{"formula": "Zr interstitial impurity inside a free-standing octahedral (1T) ZrSe2 monolayer", "xc": "HSE06", "remark": "a shallow level, mostly set by the cell's size; depends on the cell's size; such values missed their lab check", "(2+/1+) double donor level above the valence band [eV]": 0.78, "(2+/1+) double donor level below the conduction band [eV]": 0.42, "defect level ε(+2/+1) with respect to the vacuum level [eV]": -5.39}